DFT results

* trigonal Ge2TaTi3 (P-3m1): HSE06 hybrid DFT bulk modulus 159 GPa
* rhombohedral Ba2BiI (R-3m): r2SCAN meta-GGA bulk modulus 21 GPa
* orthorhombic AlMgRu (Pmmm): HISS bulk modulus 106 GPa
* RuPt3 (Pmmm): PET-OMAD-S (machine-learned potential) bulk modulus 277 GPa
* YInN2 (P3m1): DFT (PBEsol) bulk modulus 113 GPa
* Nb4B2SnS (P-6m2): MACE-MPA-0 (machine-learned potential) bulk modulus 145 GPa
* monoclinic F4La3Te4Y (P2/m): DFT (PBEsol) bulk modulus 54 GPa
* monoclinic CGe2Si4Sn (Pm): PET-MAD-S 1.6 (machine-learned potential) bulk modulus 83 GPa